DFT results

With r²SCAN+rVV10, we obtain for antiparallel bilayer HfS2 with AbC AcB stacking (compressive normal stress of 4 GPa across the layers, letters run bottom to top, capital letters denote anions) (remark: not checked against measurements) a perpendicular distance between facing atomic planes of neighbouring layers of 2.724 Å, a ΔV (top vacuum − bottom vacuum) of 28.4 mV, a frequency of the shearing vibration between rigid layers of 22.2 1/cm, a rigid-layer breathing mode frequency of 52.1 1/cm, a difference in mean electrostatic potential at the atomic sites (upper layer minus lower) of 16.7 mV and a net electron gain of the top layer from the bottom layer of -0.68 ×10¹² cm⁻². Calculations on a bilayer of WSSe (S-W-Se from the bottom) in AbA BaB stacking (anion positions in capital letters, lowest atomic plane first) with r²SCAN+rVV10 yield a perpendicular distance between facing atomic planes of neighbouring layers of 3.202 Å, a frequency of the shearing vibration between rigid layers of 15.8 1/cm and a rigid-layer breathing mode frequency of 27.8 1/cm. Calculations on Bernal-stacked bilayer BN in the parallel Ab Bc configuration (under -2% biaxial strain, stacking listed bottom to top, anions in uppercase) with DFT-LDA (remark: not checked against measurements) yield a perpendicular distance between facing atomic planes of neighbouring layers of 3.225 Å, a ΔV (top vacuum − bottom vacuum) of 135.6 mV, a frequency of the shearing vibration between rigid layers of 36.1 1/cm, a rigid-layer breathing mode frequency of 81.6 1/cm and a difference in mean electrostatic potential at the atomic sites (upper layer minus lower) of 132.0 mV.